First-principles data

When FeNd3O6 [Cmc21] is calculated with r²SCAN+U, the K_0 is 136 GPa.
We ran r²SCAN on ThGe2 [Cmcm] and found that its total magnetic moment per atom is 0.00 μ_B/atom.